First-principles data

- CdAs2O6(10-10) (P-31m) on top of ZrO2(110) (Fm-3m): r2SCAN+rVV10 W_sep 1.43 J m-2, minimum interfacial distance 1.69 angstrom, interfacial dipole 2.86 eV
- I4/mmm Mn2Au(103) on P63/mmc C(0001): r2SCAN+rVV10 W_sep 0.43 J m-2, minimum interfacial distance 3.32 angstrom, contact potential across the interface 0.23 eV